Relaxed structures from a DFT study of Ge on Si's site at the C core of the Frank partial of vacancy type in SiC (P63mc)

They can include metastable forms and reference structures, such as a clean host or a free molecule. Learned potentials proposed many of the starting structures, and made any amorphous part.

The defect in the dipole's cell (C360GeSi359, charge +1, net moment 1 μB), relaxed in r2SCAN:
720
Lattice="15.9459 -19.0004 0.0069 16.0182 19.0004 0.1043 0 0 12.3107" pbc="T T T"
Si 17.692 -13.536 0.041
C 17.711 -11.621 0.049
Si 15.937 -10.964 0.031
C 15.942 -9.072 0.036
Si 12.592 -3.367 0.049
Si 3.446 0.323 0.016
C 3.546 2.27 0.036
Si 21.258 -10.861 0.072
C 21.257 -8.98 0.067
Si 19.477 -8.422 0.059
Si 24.803 -8.037 0.072
C 19.491 -6.538 0.068
Si 15.999 -5.933 0.051
Si 21.246 -5.858 0.075
C 16.055 -4.064 0.074
C 21.264 -3.994 0.089
Si 17.815 -3.437 0.09
C 17.893 -1.564 0.124
C 12.745 -1.539 0.11
Si 11.048 -0.916 0.119
Si 16.156 -0.94 0.117
Si 21.366 -0.91 0.14
C 16.126 0.926 0.144
Si 14.391 1.541 0.135
C 8.956 2.834 0.116
Si 5.336 3.039 0.074
C 14.284 3.401 0.12
C 19.483 3.423 0.137
Si 10.722 3.733 0.116
Si 21.24 3.991 0.138
Si 16.026 4.055 0.123
C 5.343 4.952 0.065
C 10.676 5.591 0.102
Si 7.102 5.769 0.087
C 16.003 5.928 0.107
C 21.267 5.851 0.103
Si 12.452 6.369 0.102
Si 17.765 6.574 0.106
C 7.122 7.667 0.078
C 12.466 8.247 0.09
C 17.767 8.467 0.089
Si 10.659 8.681 0.085
Si 15.991 9.08 0.088
C 10.666 10.561 0.071
C 11.038 0.88 0.151
Si 9.232 0.985 0.194
Si 19.537 1.553 0.196
C 21.272 0.918 0.287
C 8.057 -3.382 1.324
Ge 6.118 0.455 1.349
Si 8.006 -5.272 1.426
C 25.253 0.464 1.357
C 16.754 -16.741 1.544
C 13.221 -14.038 1.53
C 9.727 -11.108 1.521
Si 13.283 -10.83 1.547
C 7.949 -8.403 1.493
Si 11.526 -8.17 1.528
C 11.548 -6.293 1.527
C 6.187 -5.674 1.484
Si 9.874 -3.08 1.531
C 2.629 -2.896 1.484
Si 4.455 -2.289 1.479
Si 24.233 -1.102 1.542
Si 0.744 0.334 1.52
Si 27.174 0.531 1.504
C 18.596 -14.174 1.585
Si 15.017 -13.483 1.552
Si 20.375 -13.464 1.614
C 15.038 -11.568 1.565
C 20.39 -11.552 1.61
Si 18.597 -10.974 1.592
C 18.601 -9.081 1.593
C 13.275 -8.941 1.551
C 23.928 -8.742 1.612
Si 16.834 -8.451 1.58
Si 22.123 -8.294 1.608
C 16.858 -6.565 1.591
C 22.127 -6.429 1.613
Si 13.364 -5.852 1.564
Si 18.622 -5.932 1.607
Si 23.873 -5.706 1.606
C 18.662 -4.06 1.626
C 13.434 -4.003 1.59
C 23.852 -3.887 1.601
Si 15.213 -3.428 1.614
Si 20.41 -3.4 1.634
Si 25.504 -2.975 1.6
C 29.109 -2.935 1.587
C 4.319 -0.357 1.561
C 30.866 -0.303 1.595
C 6.278 2.489 1.63
C 27.352 2.519 1.587
Si 2.625 2.906 1.57
Si 29.17 3.028 1.614
Si 8.011 3.333 1.647
Si 23.867 3.799 1.582
C 8.02 5.229 1.632
C 23.924 5.643 1.594
C 13.362 5.831 1.643
C 18.633 5.933 1.648
Si 25.745 5.996 1.613
Si 9.769 6.099 1.637
Si 15.12 6.534 1.643
Si 20.409 6.51 1.639
C 9.796 7.979 1.626
Si 7.981 8.383 1.617
C 15.121 8.42 1.63
C 20.415 8.393 1.621
Si 23.99 8.711 1.607
Si 13.328 8.939 1.626
Si 18.655 9.083 1.625
C 13.322 10.838 1.612
C 18.648 10.984 1.612
Si 11.514 11.298 1.608
Si 22.21 11.411 1.605
Si 16.863 11.637 1.611
C 11.501 13.212 1.598
C 16.849 13.559 1.599
Si 13.221 14.087 1.594
Si 18.647 14.181 1.597
Si 14.966 16.756 1.589
C 15.31 -1.562 1.652
C 20.502 -1.541 1.671
C 10.044 -1.244 1.673
Si 13.589 -0.934 1.651
Si 18.746 -0.935 1.669
C 13.566 0.911 1.673
C 18.695 0.929 1.722
Si 11.828 1.485 1.683
Si 16.959 1.561 1.688
C 11.664 3.3 1.658
C 16.887 3.437 1.665
C 22.082 3.361 1.682
Si 13.402 3.981 1.656
Si 18.635 4.057 1.671
C 8.825 -0.23 1.752
Si 22.162 1.517 1.866
C 7.5 -0.749 2.066
Si 7.239 -2.555 2.809
Si 24.47 1.275 2.84
C 14.021 -16.689 3.049
Si 8.859 -7.878 3.029
C 8.863 -5.988 2.99
Si 5.337 -4.938 3.023
C 5.382 -2.968 2.996
Si 15.846 -16.087 3.078
C 15.897 -14.164 3.094
Si 17.691 -13.535 3.119
Si 12.371 -13.301 3.068
C 17.711 -11.621 3.126
C 12.381 -11.391 3.082
Si 15.937 -10.964 3.109
Si 10.635 -10.584 3.063
C 15.942 -9.072 3.114
C 21.257 -8.98 3.145
C 10.61 -8.697 3.062
Si 14.187 -8.375 3.096
Si 19.477 -8.422 3.136
C 14.216 -6.5 3.105
C 19.491 -6.538 3.145
C 24.806 -6.167 3.145
Si 15.999 -5.933 3.129
Si 10.692 -5.614 3.06
Si 26.527 -5.268 3.143
C 10.759 -3.753 3.079
Si 12.592 -3.367 3.127
Si 23 -3.312 3.138
C 26.497 -3.34 3.137
Si 28.157 -2.334 3.12
C 23.162 -1.417 3.111
C 1.672 -0.309 3.067
C 28.045 -0.271 3.069
Si 3.5 0.332 3.102
Si 29.934 0.357 3.122
C 3.551 2.269 3.113
C 24.686 3.092 3.102
Si 26.531 3.322 3.132
Si 23.066 6.325 3.142
C 23.072 8.197 3.145
C 10.666 10.561 3.149
C 21.31 10.848 3.146
Si 14.178 11.552 3.148
Si 19.547 11.595 3.149
C 14.153 13.494 3.135
C 19.547 13.522 3.137
Si 15.935 14.191 3.137
C 15.903 16.121 3.129
Si 17.725 16.762 3.136
Si 21.258 -10.861 3.151
Si 24.803 -8.036 3.15
Si 21.246 -5.858 3.153
C 16.055 -4.063 3.152
C 21.264 -3.994 3.167
Si 17.815 -3.437 3.168
C 17.892 -1.564 3.202
C 12.746 -1.538 3.188
Si 11.051 -0.914 3.198
Si 16.156 -0.94 3.195
Si 21.367 -0.91 3.217
C 11.041 0.883 3.228
C 16.125 0.926 3.222
Si 14.389 1.541 3.213
C 8.956 2.839 3.193
Si 5.343 3 3.161
C 14.283 3.401 3.198
C 19.484 3.423 3.215
Si 10.724 3.736 3.194
Si 21.24 3.991 3.215
Si 16.026 4.055 3.2
C 5.346 4.936 3.156
C 26.591 5.242 3.152
C 10.676 5.592 3.179
Si 7.1 5.765 3.167
C 16.002 5.928 3.185
C 21.267 5.851 3.181
Si 12.452 6.369 3.18
Si 17.765 6.574 3.184
C 7.122 7.665 3.157
C 12.466 8.247 3.168
C 17.767 8.467 3.167
Si 10.66 8.681 3.163
Si 21.32 8.956 3.156
Si 15.991 9.08 3.166
C 15.978 10.983 3.153
Si 9.239 0.999 3.28
Si 19.537 1.553 3.274
C 21.272 0.918 3.364
C 8.055 -3.383 4.412
C 25.253 0.464 4.435
Si 8.005 -5.271 4.508
C 16.753 -16.74 4.62
C 13.221 -14.038 4.607
Si 15.017 -13.483 4.63
C 15.038 -11.568 4.643
C 9.727 -11.108 4.599
Si 13.283 -10.83 4.625
C 13.275 -8.941 4.629
C 7.95 -8.402 4.57
Si 11.526 -8.17 4.606
C 11.547 -6.292 4.605
Si 13.363 -5.852 4.642
C 6.186 -5.674 4.562
Si 9.873 -3.082 4.611
C 2.643 -2.882 4.564
Si 4.48 -2.277 4.559
Si 24.233 -1.102 4.62
C 4.422 -0.321 4.648
Si 0.739 0.335 4.591
Si 27.174 0.531 4.582
Si 2.624 2.906 4.644
C 18.595 -14.174 4.662
Si 20.372 -13.461 4.687
C 20.389 -11.55 4.687
Si 18.597 -10.973 4.67
C 18.601 -9.081 4.671
C 23.928 -8.743 4.69
Si 16.834 -8.451 4.658
Si 22.123 -8.294 4.686
C 16.858 -6.565 4.668
C 22.127 -6.429 4.69
Si 18.622 -5.932 4.685
Si 23.874 -5.706 4.684
C 18.663 -4.061 4.704
C 13.433 -4.003 4.668
C 23.852 -3.887 4.679
Si 15.212 -3.428 4.692
Si 20.41 -3.4 4.712
Si 25.504 -2.975 4.677
C 29.109 -2.934 4.664
C 15.308 -1.562 4.73
C 20.503 -1.541 4.749
C 10.046 -1.244 4.748
Si 13.587 -0.934 4.731
Si 18.746 -0.935 4.747
C 30.863 -0.303 4.67
C 6.287 2.399 4.705
C 27.352 2.519 4.665
Si 29.17 3.028 4.692
Si 8.01 3.318 4.726
C 11.663 3.3 4.736
C 16.888 3.437 4.742
Si 23.867 3.799 4.659
Si 13.402 3.981 4.734
Si 18.635 4.057 4.749
C 8.015 5.218 4.71
C 23.924 5.643 4.671
C 13.362 5.831 4.721
C 18.633 5.933 4.726
Si 25.745 5.997 4.69
Si 9.768 6.096 4.715
Si 15.12 6.534 4.721
Si 20.409 6.51 4.717
C 9.795 7.977 4.703
Si 7.981 8.383 4.694
C 15.121 8.42 4.707
C 20.415 8.393 4.699
Si 23.991 8.711 4.685
Si 13.328 8.939 4.704
Si 18.656 9.083 4.703
C 13.322 10.839 4.69
C 18.648 10.985 4.69
Si 11.514 11.298 4.686
Si 22.21 11.411 4.683
Si 16.864 11.639 4.689
C 11.501 13.212 4.676
C 16.853 13.564 4.677
Si 13.221 14.088 4.671
Si 18.654 14.187 4.675
Si 14.966 16.757 4.666
C 8.837 -0.233 4.809
C 13.565 0.911 4.752
C 18.695 0.929 4.799
Si 11.826 1.486 4.763
Si 16.959 1.561 4.765
C 22.082 3.361 4.76
Si 22.162 1.517 4.943
C 7.516 -0.721 5.091
Si 6.1 0.489 5.087
Si 7.25 -2.556 5.909
Si 24.47 1.275 5.918
C 14.021 -16.689 6.127
Si 12.371 -13.301 6.145
Si 10.635 -10.584 6.14
C 10.61 -8.697 6.14
Si 8.859 -7.878 6.107
C 8.863 -5.989 6.069
Si 10.691 -5.612 6.139
Si 5.34 -4.936 6.102
C 5.388 -2.965 6.078
C 1.657 -0.311 6.134
C 28.046 -0.271 6.147
Si 15.847 -16.087 6.156
C 15.897 -14.164 6.172
Si 17.691 -13.536 6.196
C 17.711 -11.621 6.204
C 12.381 -11.391 6.159
Si 15.937 -10.964 6.186
Si 21.258 -10.862 6.228
C 15.942 -9.072 6.191
C 21.257 -8.981 6.223
Si 14.187 -8.375 6.174
Si 19.477 -8.422 6.214
Si 24.803 -8.037 6.228
C 14.217 -6.5 6.182
C 19.492 -6.538 6.223
C 24.806 -6.167 6.222
Si 15.999 -5.933 6.207
Si 21.246 -5.858 6.231
Si 26.527 -5.268 6.221
C 16.055 -4.064 6.229
C 21.264 -3.994 6.244
C 10.757 -3.751 6.159
Si 12.59 -3.367 6.206
Si 17.815 -3.437 6.246
Si 23 -3.312 6.216
C 26.497 -3.34 6.215
Si 28.157 -2.334 6.198
C 23.162 -1.417 6.189
Si 3.46 0.327 6.176
Si 29.936 0.358 6.2
C 3.545 2.271 6.189
Si 5.337 3.023 6.236
C 24.685 3.093 6.18
Si 26.531 3.322 6.209
C 5.345 4.941 6.225
C 26.591 5.242 6.229
Si 7.102 5.765 6.243
Si 23.066 6.325 6.219
C 7.122 7.664 6.234
C 12.465 8.247 6.245
C 23.072 8.197 6.222
C 17.767 8.467 6.245
Si 10.659 8.68 6.24
Si 21.32 8.956 6.234
Si 15.991 9.08 6.243
C 10.666 10.56 6.226
C 21.31 10.848 6.224
C 15.978 10.984 6.23
Si 14.178 11.552 6.226
Si 19.548 11.596 6.226
C 14.153 13.494 6.213
C 19.549 13.524 6.215
Si 15.935 14.191 6.214
C 15.903 16.121 6.206
Si 17.723 16.759 6.212
C 17.893 -1.564 6.279
C 12.74 -1.537 6.267
Si 11.042 -0.916 6.284
Si 16.157 -0.939 6.273
Si 21.367 -0.91 6.295
C 11.035 0.881 6.308
C 16.126 0.926 6.299
Si 14.391 1.542 6.29
C 8.954 2.835 6.271
C 14.284 3.401 6.275
C 19.484 3.423 6.292
Si 10.724 3.736 6.272
Si 21.24 3.991 6.293
Si 16.026 4.055 6.278
C 10.675 5.591 6.257
C 16.003 5.928 6.263
C 21.267 5.851 6.258
Si 12.452 6.369 6.258
Si 17.765 6.574 6.261
C 21.272 0.918 6.442
Si 9.234 0.996 6.382
Si 19.537 1.553 6.351
C 8.056 -3.388 7.499
Si 6.113 0.448 7.546
C 25.253 0.464 7.512
C 7.949 -8.404 7.648
C 6.188 -5.675 7.641
Si 8.007 -5.271 7.59
C 2.638 -2.885 7.64
Si 4.47 -2.277 7.638
C 16.754 -16.74 7.699
C 18.596 -14.175 7.74
C 13.221 -14.038 7.685
Si 15.016 -13.483 7.708
C 15.038 -11.568 7.72
C 9.727 -11.109 7.676
Si 18.597 -10.975 7.747
Si 13.283 -10.83 7.702
C 18.601 -9.082 7.749
C 13.276 -8.941 7.707
Si 16.834 -8.452 7.736
Si 11.527 -8.171 7.683
C 16.858 -6.566 7.746
C 11.549 -6.293 7.682
Si 13.364 -5.852 7.719
C 13.434 -4.003 7.745
Si 9.867 -3.077 7.692
C 29.11 -2.934 7.742
Si 24.233 -1.102 7.698
C 4.381 -0.326 7.714
C 30.867 -0.302 7.749
Si 0.746 0.335 7.675
Si 27.173 0.531 7.659
C 27.352 2.52 7.743
Si 2.624 2.907 7.726
Si 23.867 3.799 7.737
C 23.924 5.643 7.749
Si 13.222 14.088 7.749
Si 14.967 16.758 7.744
Si 20.375 -13.468 7.77
C 20.391 -11.554 7.765
C 23.928 -8.743 7.767
Si 22.124 -8.294 7.764
C 22.127 -6.429 7.768
Si 18.622 -5.932 7.762
Si 23.874 -5.706 7.761
C 18.663 -4.061 7.781
C 23.852 -3.887 7.756
Si 15.213 -3.428 7.769
Si 20.41 -3.4 7.789
Si 25.504 -2.974 7.755
C 15.31 -1.562 7.806
C 20.503 -1.541 7.826
C 10.023 -1.237 7.827
Si 13.589 -0.934 7.806
Si 18.746 -0.935 7.824
C 13.568 0.911 7.827
Si 11.831 1.487 7.841
Si 16.959 1.561 7.843
C 6.277 2.41 7.783
Si 29.17 3.028 7.769
Si 8.004 3.316 7.807
C 11.664 3.301 7.812
C 16.887 3.437 7.82
C 22.082 3.361 7.837
Si 13.403 3.982 7.812
Si 18.635 4.057 7.826
C 8.015 5.218 7.787
C 13.362 5.832 7.799
C 18.633 5.933 7.803
Si 25.745 5.996 7.768
Si 9.768 6.095 7.794
Si 15.12 6.534 7.799
Si 20.409 6.51 7.795
C 9.794 7.976 7.781
Si 7.981 8.382 7.772
C 15.121 8.421 7.785
C 20.415 8.393 7.777
Si 23.99 8.711 7.762
Si 13.328 8.939 7.782
Si 18.656 9.083 7.78
C 13.322 10.839 7.767
C 18.648 10.985 7.768
Si 11.514 11.298 7.763
Si 22.21 11.411 7.761
Si 16.864 11.639 7.766
C 11.501 13.212 7.753
C 16.852 13.563 7.755
Si 18.652 14.187 7.753
C 8.796 -0.205 7.919
C 18.695 0.929 7.877
Si 22.162 1.517 8.021
C 7.439 -0.72 8.182
Si 7.234 -2.501 8.967
Si 24.47 1.275 8.996
C 8.867 -5.996 9.145
C 14.021 -16.689 9.204
Si 15.846 -16.087 9.233
C 15.897 -14.163 9.249
Si 12.371 -13.302 9.223
C 12.381 -11.391 9.237
Si 10.636 -10.585 9.218
C 10.611 -8.699 9.217
Si 8.861 -7.882 9.184
Si 10.692 -5.613 9.214
Si 5.341 -4.931 9.178
C 10.761 -3.752 9.232
C 5.382 -2.964 9.154
C 1.679 -0.307 9.216
C 28.045 -0.271 9.224
Si 17.69 -13.536 9.274
C 17.71 -11.621 9.281
Si 15.936 -10.964 9.264
Si 21.258 -10.861 9.304
C 15.942 -9.072 9.269
C 21.257 -8.98 9.3
Si 14.187 -8.375 9.251
Si 19.477 -8.422 9.292
Si 24.803 -8.037 9.305
C 14.217 -6.5 9.26
C 19.491 -6.538 9.301
C 24.806 -6.167 9.3
Si 15.999 -5.933 9.284
Si 21.246 -5.858 9.308
Si 26.527 -5.268 9.298
C 16.055 -4.064 9.307
C 21.264 -3.994 9.322
Si 12.592 -3.366 9.281
Si 17.815 -3.437 9.323
Si 23 -3.312 9.293
C 26.497 -3.34 9.292
Si 28.157 -2.334 9.275
C 12.743 -1.537 9.34
C 23.162 -1.417 9.267
Si 11.045 -0.912 9.35
Si 3.508 0.338 9.255
Si 29.934 0.357 9.276
C 3.549 2.271 9.269
C 8.958 2.839 9.349
Si 5.345 2.987 9.313
C 24.685 3.092 9.257
Si 26.531 3.322 9.287
Si 10.722 3.735 9.349
C 5.348 4.926 9.306
C 26.591 5.242 9.307
C 10.676 5.591 9.335
Si 7.099 5.762 9.322
C 16.003 5.928 9.34
C 21.267 5.851 9.336
Si 23.066 6.325 9.297
Si 12.452 6.369 9.335
Si 17.765 6.574 9.339
C 7.122 7.663 9.311
C 12.466 8.247 9.323
C 23.072 8.197 9.3
C 17.767 8.467 9.322
Si 10.659 8.68 9.318
Si 21.32 8.956 9.312
Si 15.991 9.08 9.321
C 10.666 10.56 9.304
C 21.31 10.847 9.302
C 15.979 10.984 9.308
Si 14.179 11.553 9.303
Si 19.548 11.597 9.304
C 14.154 13.495 9.291
C 19.549 13.524 9.293
Si 15.936 14.192 9.292
C 15.904 16.123 9.284
Si 17.727 16.764 9.29
C 17.893 -1.564 9.357
Si 16.156 -0.94 9.35
Si 21.367 -0.91 9.373
C 11.047 0.886 9.382
C 16.125 0.926 9.377
Si 9.242 0.997 9.434
Si 14.39 1.542 9.368
Si 19.537 1.553 9.429
C 14.284 3.401 9.353
C 19.484 3.423 9.37
Si 21.24 3.991 9.371
Si 16.026 4.055 9.356
C 21.272 0.918 9.519
C 8.064 -3.408 10.552
C 25.253 0.464 10.59
C 7.95 -8.404 10.726
C 6.187 -5.676 10.717
Si 8.01 -5.279 10.66
C 2.64 -2.882 10.719
Si 4.475 -2.275 10.709
Si 0.738 0.335 10.743
Si 27.174 0.531 10.737
C 16.753 -16.74 10.775
C 18.595 -14.174 10.817
C 13.221 -14.039 10.763
Si 15.017 -13.483 10.786
Si 20.372 -13.461 10.838
C 15.038 -11.568 10.798
C 20.389 -11.55 10.839
C 9.727 -11.109 10.754
Si 18.597 -10.973 10.824
Si 13.283 -10.83 10.78
C 18.6 -9.081 10.826
C 13.276 -8.941 10.784
C 23.928 -8.743 10.844
Si 16.834 -8.451 10.813
Si 22.123 -8.294 10.841
Si 11.527 -8.171 10.761
C 16.858 -6.565 10.824
C 22.127 -6.429 10.846
C 11.549 -6.293 10.759
Si 13.364 -5.852 10.797
Si 18.622 -5.932 10.84
Si 23.874 -5.706 10.839
C 13.434 -4.003 10.822
C 23.852 -3.887 10.834
Si 15.212 -3.428 10.847
Si 9.872 -3.081 10.762
Si 25.504 -2.975 10.833
C 29.109 -2.934 10.819
Si 24.233 -1.102 10.775
C 4.416 -0.316 10.8
C 30.863 -0.303 10.823
C 27.352 2.519 10.821
Si 2.624 2.907 10.8
Si 29.17 3.027 10.847
Si 23.867 3.799 10.815
C 23.923 5.643 10.827
Si 25.745 5.996 10.846
Si 7.981 8.383 10.849
Si 23.99 8.71 10.84
C 13.322 10.838 10.845
C 18.648 10.985 10.845
Si 11.514 11.298 10.84
Si 22.21 11.41 10.838
Si 16.864 11.639 10.844
C 11.501 13.212 10.83
C 16.853 13.563 10.833
Si 13.221 14.087 10.826
Si 18.653 14.188 10.83
Si 14.965 16.757 10.82
C 18.663 -4.061 10.859
Si 20.41 -3.4 10.867
C 15.309 -1.562 10.884
C 20.503 -1.541 10.904
C 10.047 -1.243 10.898
Si 13.587 -0.934 10.883
Si 18.746 -0.935 10.902
C 13.567 0.911 10.908
Si 11.829 1.485 10.917
Si 16.959 1.561 10.921
C 6.286 2.399 10.859
Si 8.012 3.317 10.882
C 11.664 3.3 10.891
C 16.887 3.437 10.898
C 22.082 3.361 10.915
Si 13.402 3.981 10.89
Si 18.635 4.057 10.904
C 8.015 5.218 10.866
C 13.362 5.831 10.876
C 18.633 5.933 10.881
Si 9.768 6.095 10.871
Si 15.12 6.534 10.876
Si 20.409 6.51 10.872
C 9.795 7.977 10.859
C 15.121 8.42 10.862
C 20.415 8.393 10.854
Si 13.328 8.939 10.859
Si 18.656 9.083 10.858
C 8.837 -0.212 10.955
C 18.695 0.929 10.955
C 7.493 -0.746 11.126
Si 22.162 1.517 11.099
Si 6.106 0.479 11.211
Si 7.247 -2.562 12.005
Si 24.47 1.275 12.073
C 8.866 -5.994 12.224
C 5.385 -2.965 12.227
C 14.021 -16.689 12.283
Si 15.847 -16.088 12.311
C 15.898 -14.164 12.327
Si 12.371 -13.302 12.301
C 12.381 -11.391 12.314
Si 10.636 -10.584 12.296
C 10.611 -8.698 12.295
Si 14.187 -8.375 12.329
Si 8.86 -7.881 12.263
C 14.217 -6.5 12.338
Si 10.692 -5.614 12.293
Si 5.339 -4.938 12.254
C 10.76 -3.752 12.311
C 23.162 -1.417 12.344
C 1.646 -0.314 12.285
C 28.046 -0.271 12.302
C 24.685 3.093 12.335
C 24.806 -6.167 12.378
Si 26.527 -5.268 12.376
Si 23 -3.312 12.371
C 26.497 -3.34 12.37
Si 28.157 -2.334 12.353
Si 29.937 0.357 12.355
Si 26.531 3.322 12.365
C 26.591 5.242 12.385
Si 23.066 6.325 12.375
C 23.072 8.197 12.378
Si 21.32 8.955 12.389
C 21.31 10.847 12.379
C 15.978 10.983 12.385
Si 14.178 11.552 12.381
Si 19.548 11.595 12.381
C 14.152 13.493 12.368
C 19.548 13.523 12.37
Si 15.933 14.19 12.369
C 15.899 16.119 12.361
Si 17.718 16.757 12.366
